Simulation summary

At the ωB97M-V//ωB97X-D3(BJ) level, gaseous MoPhF4 (name: tetrafluoro(phenyl)molybdenum) (remark: not checked against measurements) shows an electron affinity (adiabatic) of 2.95 eV.
According to B2GP-PLYP-D3(BJ)//ωB97X-D3(BJ), gaseous Ru(NMe2)2 (name: bis(dimethylamido)ruthenium) (remark: not checked against measurements; a ground state's spin is unsure) has an electron affinity (adiabatic) of 0.85 eV and a negative-ion vertical detachment energy of 1.24 eV.